Computed values

Formula & Symmetry & Theory & Reflectance (λ = 450 nm) [%] & Reflectance (λ = 550 nm) [%] & Reflectance (λ = 633 nm) [%] & Reflectance (λ = 650 nm) [%] \\
\hline
Ca2 Ga1 Ir3 & R-3m & DFT (r2SCAN) & 62 & 66 & 63 & 62 \\
BaMg2Zn & Cmcm & DFT (r2SCAN) & 64 & 62 & 63 & 63 \\
SrAg4Ga & Cmmm & DFT (r2SCAN) & 66 & 72 & 76 & 76 \\
Hf2 O1 Zr1 & Pnna & DFT (r2SCAN) & 49 & 50 & 50 & 50 \\
ScTi3 & Pmmn & DFT (r2SCAN) & 57 & 57 & 59 & 59 \\
ordered Ba0.5Ca0.5Ag2In & R-3m & DFT (r2SCAN) & 51 & 60 & 70 & 70 \\
Ag1 Bi1 Yb1 & P63mc & r2SCAN+rVV10 & 55 & 43 & 41 & 41 \\
Mo1 Nb1 W1 & I4mm & DFT (r2SCAN) & 58 & 55 & 58 & 59 \\
Co1 Pt4 & I4/mmm & DFT (r2SCAN) & 66 & 72 & 74 & 74 \\
Al12 Pd7 Sr2 & P-6 & DFT (r2SCAN) & 47 & 54 & 58 & 59 \\
B2 La3 Pd9 Pt1 & P-3m1 & DFT (r2SCAN) & 44 & 49 & 53 & 53 \\
Ag1 Ba2 Ge4 In3 & P-4m2 & DFT (r2SCAN) & 54 & 54 & 53 & 52 \\
Cu1 Mg6 Pd10 & P-31m & DFT (r2SCAN) & 52 & 57 & 61 & 61 \\
Dy1 Pt1 Sn1 & P-62m & DFT (r2SCAN) & 41 & 49 & 55 & 56 \\
TaVGe & P4/nmm & DFT (r2SCAN) & 52 & 56 & 55 & 55 \\
Au1 Ba2 Ge3 Pt4 & P-4m2 & DFT (r2SCAN) & 41 & 53 & 47 & 49 \\
Al1 Ga1 Ti1 & I41/amd & DFT (r2SCAN) & 46 & 54 & 54 & 54 \\
Sr2Ni3Ge2 & Pmma & DFT (r2SCAN) & 47 & 50 & 52 & 54 \\
Au1 Bi1 Ca1 & P63mc & r2SCAN+rVV10 & 57 & 51 & 50 & 50 \\
Ho3 In5 & Cmcm & DFT (r2SCAN) & 52 & 53 & 58 & 57 \\
Mo2 Pt1 & C2/m & DFT (r2SCAN) & 61 & 63 & 65 & 65 \\
Ba2 Ga3 Ge1 Pt4 & P-4m2 & DFT (r2SCAN) & 42 & 65 & 66 & 66 \\
perovskite-type Sc3InB & - & DFT (r2SCAN) & 40 & 49 & 39 & 39 \\
Nb1 O3 Sr1 & P4/mbm & DFT (r2SCAN) & 4 & 20 & 81 & 83 \\
Ag1 Ca3 Pd3 & Cmcm & DFT (r2SCAN) & 43 & 53 & 54 & 54 \\
La1 Ni2 Sb2 & C2/m & DFT (r2SCAN) & 42 & 45 & 49 & 50 \\
Y2NbMnSi2 & P-4m2 & DFT (r2SCAN) & 48 & 47 & 44 & 44 \\
Al12 Ba1 Cu6 & R-3m & DFT (r2SCAN) & 69 & 68 & 68 & 68 \\
Cu1 Pt1 Rh1 Zn1 & F-43m & DFT (r2SCAN) & 56 & 57 & 58 & 58 \\
Fe1 Mn1 Sb1 & F-43m & DFT (r2SCAN) & 42 & 41 & 41 & 41 \\
Mn1 Ru3 Zr4 & P4/mmm & DFT (r2SCAN) & 49 & 52 & 53 & 54 \\
Y3AgAl2 & P4/mmm & DFT (r2SCAN) & 55 & 60 & 57 & 57 \\